- SnMoS2Se2 in P-6m2: DFT-HSE06 (remark: doubtful: it includes the strain energy of another functional's geometry) formation energy -0.37 eV/atom
- AuK2F in R-3m: RPA@r²SCAN formation energy -1.53 eV/atom
- ZrHfC2 in Pmmn: DFT-r2SCAN formation energy -1.10 eV/atom
- VRbOBr4 in C2: DFT-r2SCAN formation energy -1.62 eV/atom
- CaLiRbSe2 in I-4m2: DFT-r2SCAN formation energy -1.63 eV/atom
- HfK2F4BrCl in Cm: r²SCAN+SOC formation energy -3.16 eV/atom
- SrPb2Se3 in P-3m1: PET-MAD-S 1.6 (machine-learned potential) formation energy -1.25 eV/atom
- Pt3Se8 in R-3: r²SCAN+D3(BJ)-ATM formation energy -0.23 eV/atom
- ZnPbCs2F6 in Fm-3m: DFT (LDA) formation energy -2.71 eV/atom
- Cd2Mg2STe3 in Cm: r²SCAN+D3(BJ)-ATM (remark: doubtful: it includes the strain energy of another functional's geometry) formation energy -0.88 eV/atom
- In3As2N in I-4m2: DFT-PBEsol formation energy 0.02 eV/atom
- Ag2SnSb in Fm-3m: DFT-PBEsol formation energy 0.11 eV/atom